Compound; Space group; Method; N(E) within ~0.2 eV of E_F [states/eV per atom]
monoclinic VCrB7C; Pm, no. 6; WC; 0.123